Simulation summary

With DFT-PBEsol, we obtain for Lu4InGaN6 (P2/m) a shear modulus (Hill average) of 96.30 GPa, a Young's modulus (Hill average) of 246.6 GPa, a Poisson's ratio (Hill average) of 0.280, a longitudinal speed of sound in a polycrystal of 5.399 km/s and a transverse speed of sound in a polycrystal of 2.983 km/s.
With DFT-HSE06, we obtain for IrPdCuGa (F-43m) (+2% biaxial strain in the (001) plane) a calculated band gap of 0.00 eV.
With DFT-HSE06, we obtain for cubic K₂NbO₆Ti (Fm-3m, #225) (remark: doubtful: it includes the strain energy of another functional's geometry) a formation energy of -2.36 eV per atom.
Calculations on orthorhombic Pb₅Se₃Te₂ (Immm, #71) (at 4 GPa) with DFT-r2SCAN yield a lattice constant a of 4.364 Å, a lattice constant b of 6.185 Å, a lattice constant c of 21.80 Å, a density of 8.627 g/cm³, a mean distance to the nearest neighbour of 3.045 Å and a shortest distance from Se to its first shell of neighbours of 3.007 Å.
With revTPSS, we obtain for cubic FeGeRuTi (F-43m, #216) (+3% uniaxial strain along [001]) an energy relative to the unstrained cell of 8.520 meV/atom and a uniaxial stress, positive in tension of 9.213 GPa.
Calculations on NaBeP (P-6m2) with DFT-PBEsol yield a static dielectric constant of 11.2.
Calculations on trigonal Co₂Ge₂LaZr (P-3m1, #164) with MACE-MPA-0 (machine-learned potential) yield a formation energy of -0.66 eV per atom.
Calculations on CrFeF6 (R-3) with DFT-PBEsol (remark: not the ground state) yield a bulk modulus of 23 GPa.
Calculations on Pt2Pd2Hg (Immm) with DFT-PBEsol yield a volume of 15.7 Å³ per atom.
Calculations on monoclinic CdHgS₄Zn₂ (Cm, #8) (at 2 GPa) with Stillinger-Weber (force field) yield a lowest optical phonon at the zone centre (negative if imaginary) of 71.50 cm⁻¹.
Calculations on orthorhombic Li₃PSe₄ (Pmn2₁, #31) with DFT-PBEsol yield a bulk modulus of 27 GPa.
With PET-OMAD-S (machine-learned potential), we obtain for trigonal Cd₂S₂TeZn (P3m1, #156) (remark: without LO-TO splitting) a highest zone-center phonon frequency of 302 cm⁻¹.
Calculations on triclinic In₂MgSe₂Te₂ (P1, #1) with DFT-r2SCAN yield a lowest optical phonon at the zone centre (negative if imaginary) of 56.99 cm⁻¹, a mean electronic relative permittivity of 6.651 and a long-wavelength refractive index (mean over directions) of 2.579.
With DFT-r2SCAN, we obtain for trigonal O₆SeSnZn (P312, #149) a density of 6.039 g/cm³, a mean distance to the nearest neighbour of 1.880 Å, a lattice constant a of 5.042 Å, a lattice constant c of 4.484 Å and a mean distance from the Zn site to its 6 nearest neighbours of 2.169 Å.
With DFT-HSE06, we obtain for orthorhombic As₂BaPt (Cmcm, #63) a formation energy of -0.97 eV per atom.
Calculations on tetragonal YZr₃ (P4/mmm, #123) with HSE12 yield a density of states within about 0.2 eV of the Fermi level of 0.606 states/eV per atom and a mean Fermi velocity of 3.687 10⁵ m/s.